HfCp(NMe2)3 adsorbed on Si0.5Ge0.5(100)-(2×1), with one Cl on each dimer atom, molecular adsorption, coverage 0.82 nm⁻² | r2SCAN+rVV10 (remark: the gap nearly closes, so it's sensitive to the cell and method; one random arrangement of the alloy) | d_min(Hf_ads···Cl_surf), nonbonded: 4.13 angstrom | largest adsorption-induced change in Hf-C bond length: -0.026 angstrom | largest adsorption-induced change in Hf-N bond length: 0.011 angstrom
HfCl4 adsorbed on Cu(100), with half a layer of Cl in fourfold hollows (c(2×2)), molecular adsorption, coverage 0.99 nm⁻² | r2SCAN+rVV10 | d_min(Hf_ads···Cl_surf), nonbonded: 3.52 angstrom | largest adsorption-induced change in Hf-Cl bond length: 0.008 angstrom